According to HSE06, Y2Ge5 (100) (#59) (5.8 Å slab) has a work function Φ of 3.9 eV.
According to r²SCAN+SOC, the (110) surface of Pd3CuIn2 (P4/mmm) (9.2 Å film) has a work function Φ of 4.6 eV.
At the r²SCAN+SOC level, ordered Mg0.8Zn0.2Ag (110) (#123) (4.6 Å slab) shows a work function Φ of 3.9 eV.
At the PBEsol level, Sc3GeN (100) (#127) (6.1 Å slab) shows a work function Φ of 2.8 eV.
According to HISS, Rh5Zn4Si (101) (#123) (5.8 Å slab) has a work function Φ of 4.2 eV.
According to HSE06, LaPdAuSn2 (010) (#11) (9.2 Å slab) has a work function Φ of 4.2 eV.
At the AM05 level, Pt4Au5 (110) (#139) (18.1 Å slab) shows a work function Φ of 5.6 eV.
According to HISS, a film, in (001) orientation, of MoCoGe (thickness ≈ 14 Å, indices referred to the ordered cell) has a work function Φ of 4.5 eV.